| formula | symmetry | method | remark | formation energy [eV per atom] | observed |
|---|---|---|---|---|---|
| VMoO2 | #166 | PBEsol | - | -1.6 | - |
| PbCdSnS3 | P3m1 | HSE06 | doubtful: it includes the strain energy of another functional's geometry | -0.5 | - |
| Hf2SSeTe2 | Pmm2 | PBEsol | - | -0.9 | - |
| Ca2Au3P | #166 | PET-OMat-S (machine-learned potential) | - | -0.6 | - |
| ZrNi2Ge3 | #139 | BEEF-vdW | doubtful: it includes the strain energy of another functional's geometry | -0.4 | - |
| Cu2TeS | Cmc21 | optPBE-vdW | - | -0.1 | - |
| SiO2 | #180 | PBEsol | - | -2.9 | SiO2 (low quartz (α-quartz), P3121): formation enthalpy -910.9 kJ/mol (298 K) |
| FeTe | #194 | r2SCAN | - | 0.1 | - |
| GaAl3P3Sb | #160 | LDA | - | -0.4 | - |
| TiNbNiSi3 | #38 | HSE06 | doubtful: it includes the strain energy of another functional's geometry | -0.5 | - |
| Sr3ZnS4 | #123 | r2SCAN | - | -1.9 | - |
| Zr2MnNi2 | #71 | r2SCAN | - | -0.3 | - |